Computed values

amorphous 2:1:2 indium-gallium-zinc oxide, O atom (neighbours Zn at 2.09 Å (which has 4 O), In at 2.22 Å (5 O), In at 2.23 Å (5 O), In at 2.34 Å (7 O)), defect-free, melt-quenched sample 5, broadened by 1 eV, energy scale aligned to the experimental peak of ZnO by LAK with a full core hole on r2SCAN geometries (remark: not checked against measurements; a learned potential made the glass) -> O K-edge absorption cross section at the 1st of 4 peaks 1.23 Mb, cross section at the 2nd of 4 maxima in the O K-edge NEXAFS 0.64 Mb, oxygen K-edge X-ray absorption cross section at peak 3 of 4 0.53 Mb, O K-edge absorption cross section at the 4th of 4 peaks 0.38 Mb
amorphous 2:1:1 indium-gallium-zinc oxide, O atom (neighbours Ga at 1.92 Å (which has 5 O), Ga at 1.98 Å (5 O), Zn at 2.04 Å (4 O), In at 2.29 Å (6 O)), defect-free, melt-quenched sample 8, broadened by 1 eV, energy scale aligned to the experimental peak of ZnO by r2SCAN with a full core hole (remark: not checked against measurements; a learned potential made the glass) -> O K-edge absorption cross section at the 1st of 4 peaks 1.36 Mb, cross section at the 2nd of 4 maxima in the O K-edge NEXAFS 0.64 Mb, oxygen K-edge X-ray absorption cross section at peak 3 of 4 0.64 Mb, O K-edge absorption cross section at the 4th of 4 peaks 0.57 Mb
Ga2O3 in the amorphous phase, O atom (neighbours Ga at 1.84 Å (which has 4 O), Ga at 1.87 Å (5 O), Ga at 2.06 Å (5 O)), defect-free, melt-quenched sample 7, broadened by 1 eV, energy scale aligned to the experimental peak of ZnO by r2SCAN with half a core hole (remark: not checked against measurements; a learned potential made the glass) -> maximum cross section σ_max of the sole O K-edge absorption peak 1.36 Mb
amorphous 3:1:2 indium-gallium-zinc oxide, mean spectrum of 56 random O atoms, pristine, broadened by 1 eV, energies aligned to the experimental peak of ZnO by LAK with a full core hole on r2SCAN geometries (remark: not checked against measurements; a learned potential made the glass) -> maximum cross section σ_max of the sole O K-edge absorption peak 0.89 Mb
amorphous ternary oxide containing gallium and zinc in a mole ratio of 1 to 5, mean spectrum of 8 random O atoms, defect-free, melt-quenched sample 5, broadened by 1 eV, energy scale aligned to the experimental peak of ZnO by r2SCAN with half a core hole (remark: not checked against measurements; a learned potential made the glass) -> O K-edge absorption cross section at the 1st of 2 peaks 0.98 Mb, cross section at the 2nd of 2 maxima in the O K-edge NEXAFS 1.15 Mb
amorphous ternary oxide containing gallium and zinc in a mole ratio of 1 to 1, O atom (neighbours Ga at 1.91 Å (which has 5 O), Zn at 2.01 Å (5 O), Zn at 2.06 Å (4 O), Zn at 2.07 Å (4 O); 2.72 Å from the defect) at an O vacancy (charge 0; the missing O was bonded to 2 Ga and 1 Zn; nearest metals Ga at 1.5 Å, Ga at 1.6 Å, Zn at 2.3 Å, Zn at 3.3 Å and Ga at 3.6 Å), broadening of 1 eV, energy axis shifted so the ZnO peak matches experiment by LAK with a full core hole on r2SCAN geometries (remark: not checked against measurements; a learned potential made the glass) -> O K-edge absorption cross section at the 1st of 2 peaks 1.23 Mb, cross section at the 2nd of 2 maxima in the O K-edge NEXAFS 0.73 Mb
amorphous 1:3:2 indium-gallium-zinc oxide, O atom (neighbours Ga at 1.85 Å (which has 4 O), Ga at 1.89 Å (4 O), Ga at 1.98 Å (5 O), In at 2.49 Å (6 O); 2.43 Å from the defect) at an O vacancy (charge +2; the missing O was bonded to 1 In, 2 Ga and 1 Zn; nearest metals In at 2.0 Å, Ga at 2.3 Å, Zn at 2.4 Å, Ga at 2.4 Å and In at 2.7 Å), broadening of 1 eV, energy axis shifted so the ZnO peak matches experiment by r2SCAN with a full core hole (remark: not checked against measurements; a learned potential made the glass; includes a lasting rearrangement of the glass) -> O K-edge absorption cross section at the 1st of 3 peaks 1.28 Mb, cross section at the 2nd of 3 maxima in the O K-edge NEXAFS 0.98 Mb, oxygen K-edge X-ray absorption cross section at peak 3 of 3 0.71 Mb
amorphous In-Ga oxide (In:Ga = 1:1), O atom (neighbours Ga at 1.82 Å (which has 4 O), In at 2.07 Å (5 O), In at 2.09 Å (6 O)), defect-free, quenched sample 7, 1 eV broadening, energy scale calibrated to ZnO's measured peak by r2SCAN with a full core hole (remark: not checked against measurements; a learned potential made the glass) -> O K-edge absorption cross section at the 1st of 3 peaks 0.95 Mb, cross section at the 2nd of 3 maxima in the O K-edge NEXAFS 0.84 Mb, oxygen K-edge X-ray absorption cross section at peak 3 of 3 0.33 Mb